Formula	Space group	Case	Method	Remark	Result
wurtzite GaN with In on 8.33% of the cation sites	-	(0001) film at +3% biaxial strain, one quasi-random Ga44In4N48 cell	PBEsol	the same calculation in HSE06 missed its lab check	computed band gap (counting any defect levels) 1.3 eV
amorphous In-Ga-Zn oxide (In:Ga:Zn = 2:1:2)	-	H atom (neighbours Zn at 1.74 Å (which has 4 O), Zn at 1.95 Å (4 O); nearest O at 2.37 and 2.44 Å) with the most spin in its sphere at interstitial H (charge 0; as H on metal; nearest metals Zn at 1.7 Å, Zn at 2.0 Å, In at 3.1 Å, Ga at 3.1 Å and Zn at 3.3 Å)	LAK on r²SCAN geometries	a learned potential made the glass; the structure isn't a minimum in HSE06; this form is never the stable one in HSE06	isotropic ¹H hyperfine coupling 718 MHz; principal ¹H hyperfine value (smallest in size) 716 MHz; principal ¹H hyperfine value (middle in size) 717 MHz; principal ¹H hyperfine value (largest in size) 720 MHz
wurtzite zinc monoxide	No. 186	Co_Zn defect, charge +1, spin 2, about Cs symmetry, nucleus: O with 1 Co at 1.86 Å and 3 Zn at 2.02 to 2.06 Å, 1.86 Å from the atom with the most spin	PBEsol on HSE06 geometries	not a gapped ground state in this method	isotropic ¹⁷O hyperfine coupling a -11.9 MHz; axial ¹⁷O hyperfine coupling b (A∥ = a + 2b) -3.11 MHz; quadrupole coupling eQVzz/h of ¹⁷O -0.76 MHz; net spin on the atom (in its Voronoi cell) 0.225 electrons
MgO	Fm-3m	Gd on Mg's site, charge +1, no free-carrier scattering, 1e20 defects/cm³	r²SCAN + T-matrix and Boltzmann transport	this method missed its lab check on dopants that give free carriers; the defect's scattering is probably a little low	mean phonon-defect scattering rate (2 THz) 3.8 ns⁻¹; mean phonon-defect scattering rate (3 THz) 49 ns⁻¹; mean phonon-defect scattering rate (4 THz) 450 ns⁻¹; mean phonon-defect scattering rate (6 THz) 91 ns⁻¹; mean phonon-defect scattering rate (8 THz) 100 ns⁻¹; mean phonon-defect scattering rate (12 THz) 200 ns⁻¹
gas-phase dissociative electron attachment e⁻ + Mo(NtBu)(NH2)2 → Mo(NtBu)(NH2)⁻ + NH2	-	-	B2GP-PLYP-D3(BJ)//ωB97X-D3(BJ)	not checked against measurements; a ground state's spin is unsure; spin-contaminated	thermochemical threshold energy at 0 K 2.85 eV
gaseous SH⁺	-	triplet, cation of: sulfanyl radical	ωB97X-D3(BJ)	-	Hirshfeld charge on the S atom 0.81 e; Hirshfeld charge on the H atom 0.19 e; Hirshfeld spin population on the S atom 1.95; Hirshfeld spin population on the H atom 0.05
dissociation of adsorbed NiI2 into adsorbed NiI and I on Ni(111)	-	-	rev-vdW-DF2	this method puts whole depositions too far uphill	reaction energy (each species adsorbed separately) 0.26 eV
CH3CH* -> CH2CH* + H* on IrSi(011) with Si termination, in the b < a < c setting	-	-	optB88-vdW//rev-vdW-DF2	not checked against measurements	reaction energy (each species adsorbed separately) 0.20 eV
amorphous InGaZnO4	-	Ga atom (bonded to 4 O; 3.91 Å from the defect) at an O vacancy (charge +2; the missing O was bonded to 2 In and 2 Zn; nearest metals Zn at 2.2 Å, In at 2.3 Å, In at 2.4 Å, Zn at 2.5 Å and Zn at 3.4 Å)	LAK on r²SCAN geometries	such values missed their lab check; a learned potential made the glass	quadrupole coupling C_Q of ⁷¹Ga 19.4 MHz
Al/TaN/Al via interface, fcc Al(111) on both sides, with 7 atomic planes of N-terminated rock-salt TaN(111)	-	written from the bottom layer up, lattice-matched with 16:13:16 surface cells, strains up to 0.5%, close-packed rows misoriented by 14° at the lower interface and 14° at the upper, upper lead in the same crystal orientation as the lower	LAK + Landauer transport	the same calculation in r2SCAN missed its lab check on sharp joins of pure metals; an idealized interface	specific resistance 10.6 fΩ m²; mean electron reflection probability 93.6 %; Landauer conductance per area 0.08824 ×10¹⁵ S/m²
second intermediate in the aqueous oxidation of the Si-Si bond of SiH2F-SiH3 (a cluster model of silicon) by HO2⁻	-	3 further explicit waters, etchant at 1 mol/L, multistep oxidation; at this point: adduct	ωB97M-V/SMD//B3LYP-D4	-	Si-Si Wiberg bond order (bond to the leaving group) 0.94; intrinsic atomic orbital charge on the central Si 0.94 e; intrinsic atomic orbital charge on the leaving Si 0.30 e; Si-O Wiberg bond order (new bond) 0.47
wurtzite beryllium monoxide	-	Ru_i defect	r²SCAN with HSE06 band edges	a lower state may be missing; less sure for a partly filled d or f shell; an unsure finite-size correction; the carriers may be the host's own; a charge may not be stable; the host's gap may be too narrow	transition level above valence band (+4/+3) 0.57 eV; transition level below conduction band (+4/+3) 8.99 eV
Mo	Im-3m	Al-F pair (Al on Mo's site and F off-centre on a vacant Mo site), 108-site supercell, 2.45 Å apart, on lattice sites 2.73 Å apart, sharing 1 host neighbour, F beside 4 Mo	r²SCAN	-	shortest F-Mo distance 2.18 Å; displacement of F off the lattice site 1.07 Å
aqueous-phase cathodic half-reaction [MoO2(OH)(H2O)3]⁺ + H⁺ + e⁻ → [MoO(OH)2(H2O)3]⁺	-	-	r²SCAN-D4/SMD//B3LYP-D4 with no outer waters	the same calculation in ωB97M-V/SMD missed its lab check; the method's mean absolute error on like measurements is 0.26 V	standard reduction potential vs SHE -0.08 V
interstitial hydrogen in amorphous indium zinc oxide (In:Zn = 5:1)	-	-	HSE06 (relaxed in HSE06)	a learned potential made the glass; not checked against measurements; the RPA puts such levels lower in energy; some of its traps are shallow in r2SCAN, and may ionise in a larger cell	standard deviation over samples of the transition level (+1/-1, between each charge's most stable site) 0.24 eV
amorphous SiO2 with 4.1 OH per nm²	-	reaction O-H* + Hf(MeCp)2Me(OMe) → O-Hf(MeCp)2Me* + MeOH (Hf(MeCp)2Me(OMe) = methoxo(methyl)bis(methylcyclopentadienyl)hafnium) at a full inhibitor layer of trimethoxy(propyl)silane (bound by Si(nPr)(OMe)3 + H* → SiC5H13O2* + CH4O; 2.8 per nm²), less one molecule per cell,, 1.45 nm² cell	r²SCAN+rVV10	one patch of a glass that a learned potential made; the slab has a lower form	Bader charge of the reacting H atom at the transition state 0.67 e; Bader charge of the reacting Hf atom at the transition state 2.28 e
AlN(0001) with three NH2 and one NH3 per four outermost Al atoms, one on each	-	C atom (bonded to 3 H and C; one of 2 alike) of intact adsorbed AlMe2(OiPr), adsorbed at an areal density of 1.00/nm²	HSE06 ΔSCF on r²SCAN+rVV10 geometries	not checked against measurements; the slab has an unscreened polarization field	core-level C 1s binding-energy shift (relative to C bonded to 3 H and C in gaseous AlMe2(OiPr)) -1.47 eV
NiCp2 adsorbed on hydroxylated monoclinic HfO2(-111), with 2.3 terminal OH and 2.3 bridging OH per nm²	-	coverage 0.76 per nm², intact	rev-vdW-DF2//r²SCAN+rVV10	not checked against measurements	adsorption energy (negative if bound) -0.71 eV
Mg-Hf co-doped wurtzite AlN with 16.7% Mg and 16.7% Hf on the cation sites	-	(0001)-oriented film at +2% biaxial strain, single Al32Mg8Hf8N48 special quasirandom structure	PBEsol	not checked against measurements	static permittivity perpendicular to c (at fixed strain) 9.76; static permittivity along c (at fixed strain) 14.61
a-Si3N4 slab terminated by NH2 (4.3 nm⁻²) and NH (4.3 nm⁻²)	-	reaction N-H* + HfCl4 → N-HfCl3* + HCl at a full inhibitor layer of CF3COOH (bound by CF3COOH + NH2* → C2O2F3* + NH3; 3.4 per nm²), less one molecule per cell,, 1.16 nm² periodic slab model	optB88-vdW//r²SCAN+rVV10	not checked against measurements; its edge-sharing tetrahedra may be unusually reactive; one patch of a glass that a learned potential made; the slab has a lower form	transition-state energy (relative to the separated reactants) -0.13 eV; activation barrier (from the adsorbed state) 0.91 eV; shift of the transition-state energy by the inhibitor (inhibited less uninhibited surface, each at its best site) 1.09 eV; reaction energy (from the separated reactants to the adsorbed products) -0.36 eV; reaction energy (from the separated reactants to the separated products) 0.03 eV
the gas-phase reaction SiF3CH3 → SiF3CH2 + H	-	-	rev-vdW-DF2//PBE0-D3(BJ)	not checked against measurements	reaction enthalpy at 298 K 431.5 kJ/mol
O vacancy with added N near the amorphous Al2O3/amorphous InGaZnO4 interface	-	distance from interface 1 into the amorphous InGaZnO4: 0.2 Å	TASK	one site in one model; a metastable level in HSE06; the glass itself may hold the carrier; the same calculation in HSE06 missed its lab check	transition level above valence band of amorphous InGaZnO4 (+1/0) 0.92 eV
gas-phase DEA pathway of Mo(PF3)3 with Mo(PF3)2⁻ as the ionic fragment and PF3 as the neutral fragment	-	-	B2GP-PLYP-D3(BJ)//ωB97X-D3(BJ)	not checked against measurements	thermochemical threshold energy at 0 K 1.05 eV
4H-carborundum	-	Fe_i defect, 4H polytype, charge state +2	PBEsol	-	distance from Fe to Si (the 3 nearest Si) 2.11 Å; stretching force constant between Fe and Si (the 3 nearest Si) 13.2 eV/Å²; distance from Fe to C (the 3 nearest C) 2.12 Å; stretching force constant between Fe and C (the 3 nearest C) 5.8 eV/Å²; distance from Fe to C (the 4th to 6th nearest C) 2.18 Å; stretching force constant between Fe and C (the 4th to 6th nearest C) 3.4 eV/Å²